Computed values

Calculations on an extra Ga atom in amorphous SiO2 with one OH group per six Si (in charge state +2, E_F = (E_VBM + E_CBM)/2, averaged over the most favourable site per cell) with DD-PBE0 on r2SCAN geometries (remark: not checked against measurements; the glass is a bond-switching model) yield a dissolution energy with respect to a free Ga atom of -0.50 eV. Calculations on the reactant adduct in the vapor-phase protolysis step Al(CH3)Cl2 + HCl → AlCl3 + CH4 (total electron spin 0) with ωB97X-D3(BJ) yield an entropy difference ΔS vs. free reactants (298 K, 1 bar) of -117.2 J/(mol K) and a Hirshfeld charge of the first reactant fragment of -0.23 e. Calculations on the gas-phase protolysis TaI5 + CH3SH → Ta(CH3S)I4 + HI with ωB97X-D3(BJ) yield a Ta–S internuclear separation for the new bond in the first-listed product of 2.34 angstrom, a Mayer bond order (MBO) of the newly formed Ta–S bond in the first product of 1.32, a charge on Ta in the first product from Hirshfeld population analysis of 0.35 e, a d(H–I) of the new bond in the second product of 1.61 angstrom and a MBO of the newly formed H–I bond in product 2 of 0.99. With HSE06 ΔSCF on r2SCAN geometries, we obtain for a Ga atom (with a share of the trapped electrons; neighbours O at 1.85, 1.88 and 1.88 Å; nearest metal In at 2.54 Å; 2.83 Å from the defect) at an O vacancy holding one H (charge -1; as H on metal; the missing O was bonded to 3 In and 1 Ga; nearest metals Ga at 1.8 Å, In at 2.2 Å, In at 2.4 Å, In at 2.7 Å and Ga at 2.8 Å) in amorphous indium gallium oxide with an atomic In:Ga ratio of 1:2 (remark: not checked against measurements; a learned potential made the glass; metals trap two of the electrons, and in HSE06 such forms are almost never as stable as charge +1; includes a lasting rearrangement of the glass; without the cell's charged background, about 0.2 eV higher per unit of positive charge) a Ga 2p core-level shift (CLS) from the mean Ga binding energy in the pristine film of -0.70 eV. Calculations on the etch step (*Ge)GeCl3 + HF(g) + H2O(g) → *GeH + GeCl3F(g) + H2O(g) (HF breaking the last Ge-Ge back bond, with H2O as the proton's relay) on H-terminated Ge(111) (one H per surface Ge atom) (1.25 nm² surface cell) with transition-state theory on RPBE//r2SCAN+rVV10 (remark: r2SCAN+rVV10 missed its lab check on barriers) yield a log₁₀[k(25 °C)/s⁻¹] for reaction from the adsorbed complex of -29.1. With binary-encounter-Bethe (BEB) theory on G0W0 levels//ωB97X-D3(BJ), we obtain for gaseous SnMe(NMe2)3 (name: tris(dimethylamido)(methyl)tin) (remark: not checked against measurements) an electron energy at the ionization cross section maximum of 71 eV. Calculations on the O atom (of those within 4 Å) whose 1s level changes most at interstitial H (charge -1) in amorphous indium gallium zinc oxide with an atomic ratio of In:Ga:Zn = 2:1:3 with LAK ΔSCF on r2SCAN geometries (remark: not checked against measurements; a learned potential made the glass; some sites aren't minima in HSE06; some sites include a lasting rearrangement of the glass; most sites probably have a lower form) yield a dispersion (1 s.d.) of oxygen 1s core-level shifts among 28 sites of 0.41 eV. Calculations on an H on metal at an O vacancy holding one H (charge +1) in amorphous In-Zn oxide (In:Zn = 5:1) with LAK on r2SCAN geometries (remark: such values missed their lab check, which had only other elements; a learned potential made the glass; some sites include a lasting rearrangement of the glass) yield an average of abs(C_Q) for hydrogen-2 over the 4 sites where it is bound to 1 In and 1 Zn of 0.060 MHz. Calculations on Cl diffusion along the Rh(111)/N-terminated WC-type TaN(0001) coincidence interface (surface cell ratio 16:13, misorientation 13.9°, ε1 = 1.5% and ε2 = 1.5% in TaN) with DFT-PBEsol (remark: the same calculation in r2SCAN missed its lab check; an idealized interface) yield an activation energy for diffusion along [-101] (including any defect formation energy) of 2.45 eV, an activation energy for diffusion along [1-21] (including any defect formation energy) of 2.45 eV, a minimum activation energy over directions, referenced to bulk diffusion of -0.73 eV and a difference between grain-boundary and bulk activation energies plus segregation energy (lowest-barrier direction) of -2.29 eV. Calculations on (111) cleavage of lead telluride (PbTe) [Fm-3m, #225] (interlayer spacing 1.89 Å at the cut, Te termination on one face and Pb on the other) with DFT-r2SCAN (remark: may depend on the slab's thickness; on a k-mesh that may miss the band edges) yield a calculated energy gap E_g after rigid separation to a large distance of 0.00 eV. With DFT-r2SCAN, we obtain for a Zn atom (neighbours O at 1.89, 1.94, 1.97 and 2.22 Å; nearest metal Zn at 2.92 Å; 6.52 Å from the defect) at an O vacancy holding one H (charge 0; as H on metal; the missing O was bonded to 2 Ga and 1 Zn; nearest metals Ga at 1.7 Å, Zn at 2.0 Å, Ga at 2.9 Å, Zn at 3.0 Å and Zn at 3.3 Å) in amorphous Ga-Zn oxide (Ga:Zn = 1:5) (remark: a learned potential made the glass; it may ionize in a larger cell; this form is never the stable one in HSE06) a s-projected atomic spin population (PAW sphere) of 0.004 electrons, a p-orbital spin population in the atom's PAW sphere of 0.002 electrons and a l = 2 spin population in the atom's PAW augmentation sphere of 0.001 electrons. Calculations on a heterostructure of monolayer PtSe2 on polar monolayer CuBiP2Se6 (√3×√3 on 1×1, 30° twist, polar layer lattice-matched by strain, its polarization P directed toward PtSe2, contact at its Cu-side surface) with optB86b-vdW (remark: not checked against measurements) yield a valence band edge E_v relative to the vacuum above the top surface of -5.621 eV and an E_CBM w.r.t. the vacuum above the top surface of -4.524 eV. With r2SCAN+rVV10, we obtain for the etch step *NiCl + *Cl → NiCl2(g) (the Ni is an adatom, and takes Cl from the terrace) on Ni(111) with 4.8×10¹⁴ Cl/cm² on its terrace (0.83 nm² surface cell) (remark: another form of the site takes a further ligand with no barrier; the open-shell product is less sure) a ΔE_ZPE for the reaction to the separated products of -0.03 eV. With PBEsol on r2SCAN geometries, we obtain for interstitial N (2.0 Å into the amorphous SiO2 from the electrode's outer plane; nearest its centre are N at 0.0 Å, Si at 1.7 Å and Ta at 1.8 Å) in a stack of TaN(001)/a-SiO2/TaN(001) (+4.0 O/nm²) (remark: atoms' shifts narrowly missed their lab check; one small model of the interface; atoms move off their sites) a defect-induced initial-state N 1s binding-energy shift for one atom 3.0 Å from the defect center (higher-valued of 2 site types at that distance) of 0.11 eV, a defect-induced initial-state O 1s core-level shift for one atom 3.0 Å from the defect center of -0.09 eV, an average initial-state O 1s BE shift due to the defect for 2 atoms 3.1 Å from its center of -0.04 eV, an initial-state ΔBE(N 1s) due to the defect (single atom, lower ΔBE of 2 site types 3.2 Å from defect center) of -0.36 eV, a defect-induced initial-state N 1s binding-energy shift for one atom 3.2 Å from the defect center (higher-valued of 2 site types at that distance) of -0.12 eV and a defect-induced initial-state Si 2p core-level shift for one atom 3.2 Å from the defect center of 0.12 eV. Calculations on the aqueous cleavage of the In-N bond of In(OH)2(H2O)-NH2 (a cluster model of InN) by HF (3 further explicit waters, etchant at 1 mol/L, a path on which the metal first binds the new group) with PBE0-D3(BJ)/SMD//B3LYP-D4 (remark: this method missed its lab check; includes the metal's uptake of water; the metal may hold too few waters) yield a product-complex free energy at 25 °C, referenced to the free reactants of -3.6 kJ mol⁻¹. With HISS, we obtain for C on O's site in HfO2 [Pca21] (on the O site with 4 Hf neighbours at a mean 2.18 Å, net spin 0 μB at charge +6 and 1 μB at charge +5, in a metastable form at charge +6) (remark: it has rearranged away from the named sites; one charge is never the lowest (negative U); an unsure charge correction; a lower structure may be missing; such values missed their lab check) a luminescence band width at 0 K for capture of an electron by the defect with charge +6 of 0.56 eV. Calculations on a Ga atom (bonded to 4 O; 3.87 Å from the defect) at an O vacancy holding two H (charge 0; as two H on metals; the missing O was bonded to 3 Ga; nearest metals Ga at 1.9 Å, Ga at 2.0 Å, Ga at 2.1 Å, Ga at 3.7 Å and Ga at 3.9 Å) in amorphous indium gallium oxide with an atomic In:Ga ratio of 1:5 with DFT-r2SCAN (remark: such values missed their lab check; a learned potential made the glass) yield a ⁷¹Ga quadrupole coupling constant (C_Q) of 23.9 MHz and an electric-field-gradient (EFG) asymmetry η of 0.40. Calculations on an O atom (bonded to 3 Ga; 3.86 Å from the defect) at an O vacancy (charge 0; the missing O was bonded to 3 Ga; nearest metals Ga at 1.4 Å, Ga at 1.6 Å, Ga at 2.0 Å, Ga at 2.8 Å and Zn at 3.1 Å) in amorphous gallium zinc oxide with an atomic Ga:Zn ratio of 5:1 with HSE06 on r2SCAN geometries (remark: such values missed their lab check; a learned potential made the glass) yield an electric quadrupole coupling constant C_Q of the O-17 nucleus of 5.72 MHz. Calculations on carbon substituting for boron in h-BN (total spin moment of 1 μB in the 0 charge state and 0 μB in the -1 charge state) with HISS (remark: this method missed its lab check) yield a (-/0) CTL above the VBM of 6.01 eV and a (-/0) CTL below the CBM of 0.25 eV. With DFT-PBEsol, we obtain for the band of the O-H stretch of hydrogen-bonded OH bonded to two Al (3 modes per cell) at the reacting site after the step O-H* + SiCl4 → O-SiCl3* + HCl on hydroxylated α-Al2O3(0001), with 15.3 bridging OH per nm² (1.4 nm² cell) (remark: such values missed their lab check in r2SCAN+rVV10; the product may have lower forms) a harmonic band position averaged over modes with intensities as weights of 3626 1/cm. Calculations on an antimony vacancy complexed with a hydrogen interstitial defect in gallium antimonide (GaSb) (charge state +2, C_3v symmetry) with DFT-r2SCAN yield a bond length r(H–Ga) at the defect centre (64-site cell, one-point Brillouin-zone sampling) of 1.591 angstrom and a net integrated spin magnetization of 0 μ_B. With r2SCAN molecular dynamics, we obtain for the recoil ejection of O from the surface of TiN(100) after 11.2 per nm² N-to-2 O replacements on the bare surface (individual trajectory of oxygen recoiling perpendicularly outward from 0.08 Å below the slab's highest atom, initial kinetic energy 11.31 eV, 2 O–Ti bonds to the surface, 0 K, 0.71 nm² cell) a force pulling the O atom back toward the surface at 4.71 fs of 4.62 eV/Å, a force pulling the O atom back toward the surface at 9.97 fs of 5.66 eV/Å, a force pulling the O atom back toward the surface at 15.22 fs of 4.91 eV/Å, a force pulling the O atom back toward the surface at 22.88 fs of 2.28 eV/Å, a force pulling the O atom back toward the surface at 31.93 fs of 1.65 eV/Å and a force pulling the O atom back toward the surface at 42.42 fs of 1.19 eV/Å. Calculations on the recoil ejection of CuI from the surface of I-modified Cu(111) (1.5 I nm⁻² added to the bare surface) (kick along the outward normal to the group CuI as a whole with ligands that it shared with its neighbours, which has 9 Cu-Cu and 2 I-Cu bonds to the surface and whose Cu lies 2.22 Å below the highest atom, 0.66 nm² cell at 0 K) with r2SCAN molecular dynamics (remark: this method missed its lab check on differences between elements' cohesive energies; the threshold for a recoil of one of its atoms alone could be quite different) yield a threshold energy for recoil ejection of 5.20 eV and a threshold recoil energy / frozen-atom removal energy of 1.07. With RPBE//rev-vdW-DF2, we obtain for Al(CH3CH(CH2)CH3)2 adsorbed on Al/Cu-terminated η2-CuAl(001) (axes b < c < a) (remark: the same calculation in rev-vdW-DF2 missed its lab check) an E_form (ref. Al(s), CH4(g), H2(g)) of 6.48 eV.